{"formula": "WNi5Al4", "sg": "P4/mmm, No. 123", "case": "-1.5% equibiaxial strain in (001)", "xc": "HSE06", "density of states within about 0.2 eV of the Fermi level [states/eV per atom]": 0.400, "mean in-plane stress, positive in tension [GPa]": -2.505}